First-principles data

crystal, space group, functional, remark, result
CaMgNi, Pnma, r²SCAN, -, free-carrier plasma energy without interband screening 4.05 eV; smallest eigenvalue of the unscreened plasma frequency tensor 3.85 eV; first (lowest) plasmon energy 10.68 eV; plasmonic FOM (−Re ε/Im ε) at 633 nm 0.53; solar absorptance of an opaque sample 33 %; visible light transmittance of a 10 nm film 26 %
Fr3H2I, P-3m1, r²SCAN+rVV10, -, H 1s PDOS per atom integrated over occupied states 1.6; barycentre of the filled part of the H 1s band referenced to the valence band edge E_v -0.40 eV; I 5p PDOS per atom integrated over occupied states 5.7; barycentre of the filled part of the I 5p band referenced to the valence band edge E_v -1.63 eV
FrF2, I4/mmm, r²SCAN with spin–orbit coupling, -, magneto-crystalline anisotropy energy density K_MCA 0.041 MJ/m³; magneto-crystalline anisotropy energy E_MCA 0.0094 meV per magnetic atom
C12H10ClNO2Ru, P-1, r²SCAN+rVV10, -, first-neighbor distance r(H–C) 1.08 angstrom; first-neighbor distance r(C–O) 1.23 angstrom; first-neighbor distance r(N–C) 1.34 angstrom; first-neighbor distance r(Ru–O) 2.07 angstrom; first-neighbor distance r(Ru–Cl) 2.42 angstrom
Pd3PtZn, C2/c, r²SCAN, -, DOS at E_F 1.15 per eV per atom
VBrF, C2/m, r²SCAN+U+rVV10, -, average Bader charge of V 1.48 e; average Bader charge of Br -0.66 e; average Bader charge of F -0.82 e
CaPd4CuGa2, R-3m, r²SCAN, -, Re(ε) at 633 nm -5.1; imaginary relative permittivity (2nk) at 633 nm 14
YCu4Au3O12, Im-3, r²SCAN, -, first-neighbor distance r(Cu–O) 1.97 angstrom; first-neighbor distance r(Au–O) 2.00 angstrom; first-neighbor distance r(Y–O) 2.54 angstrom
HfMn4Ga, F-43m, r²SCAN, -, average Bader charge of Hf 1.34 e; average Bader charge of Mn -0.26 e; average Bader charge of Ga -0.30 e
Zr2Nb2Rh, I4/mmm, r²SCAN, -, Zr 4d PDOS per atom integrated over occupied states 3.0; band center ε_4d − E_F of occupied Zr states -2.02 eV; Nb 4d PDOS per atom integrated over occupied states 4.3; band center ε_4d − E_F of occupied Nb states -1.56 eV; Rh 4d PDOS per atom integrated over occupied states 8.3; band center ε_4d − E_F of occupied Rh states -2.92 eV
yttrium formate, R3m, r²SCAN, -, Y 4d PDOS per atom integrated over occupied states 1.1; barycentre of the filled part of the Y 4d band referenced to the valence band edge E_v -3.92 eV; H 1s PDOS per atom integrated over occupied states 0.8; barycentre of the filled part of the H 1s band referenced to the valence band edge E_v -5.62 eV; C 2p PDOS per atom integrated over occupied states 2.0; barycentre of the filled part of the C 2p band referenced to the valence band edge E_v -5.87 eV
NbVNi2, P4/mmm, r²SCAN, -, first-neighbor distance r(V–Ni) 2.55 angstrom; nearest-neighbour Nb–Nb distance 2.63 angstrom
A-site-ordered BaNdMn2O6, -, r²SCAN+U, 4f moments left out, "volume dependence of the magnetic moment, ∂ln m/∂ln V 0.47; bulk modulus −V(∂P/∂V) 178 GPa"
Sr4Al5, P63/mmc, r²SCAN, -, intraband plasma frequency 2.38 eV; √⟨v_F²⟩ 3.50 ×10⁵ m/s; product of resistivity and mean free path 31.8 ×10⁻¹⁶ Ω m²; minimum plasma energy ħω_p 2.23 eV; highest plasma frequency ω_p in any direction 2.66 eV; ρ × λ (best axis) 26.3 ×10⁻¹⁶ Ω m²
Cs3BiSb2O6, P-3m1, r²SCAN, -, CBM effective mass 0.42 m₀
SrPd6Ga4, P-6m2, r²SCAN, -, Re(ε) at 633 nm -5.2; imaginary relative permittivity (2nk) at 633 nm 16
Ca3La2Mg4, P-3m1, r²SCAN, -, net magnetization 0.048 T; spin polarization at the Fermi level 7 %
Ta2Al3, Fdd2, r²SCAN, -, nearest-neighbour Al–Al distance 2.59 angstrom; first-neighbor distance r(Ta–Al) 2.70 angstrom
BaZrZn4, P6/mmm, r²SCAN, -, average Bader charge of Ba 1.22 e; average Bader charge of Zr 1.41 e; average Bader charge of Zn -0.66 e
Ta2NiGa3, P63/mmc, r²SCAN, "metallic, and in good metals electrons carry most of the heat", bulk/shear modulus ratio 1.68; P-wave velocity V_P 5.32 km s⁻¹; transverse acoustic velocity 3.07 km s⁻¹; Debye-averaged speed of sound 3.40 km s⁻¹; Debye temperature (Θ_D) 417 K; glass limit of κ_lat 1.1 W/mK
yttrium fluorosulfide, C2/m, r²SCAN, -, "effective hole mass parallel to b 0.77 m₀; m*_h,a 0.93 m₀; effective hole mass along the ab-plane normal 27 m₀"
NaAlGe2O6, C2/c, r²SCAN shifted to the HSE06 gap, -, long-wavelength index of refraction 1.62; ion-clamped dielectric constant 2.64; index of refraction n for 589 nm light 1.64; long-wavelength birefringence 0.012; birefringence Δn at 589 nm 0.011; Abbe number 55
rubidium, I41/amd, r²SCAN, -, Rb 4p PDOS per atom integrated over occupied states 6.0; band center ε_4p − E_F of occupied Rb states -13.78 eV
VW7, R-3m, r²SCAN, -, Fermi-level density of states g(E_F) in the presence of SOC 0.36 per eV per atom; cohesive energy including spin-orbit coupling 7.28 eV/atom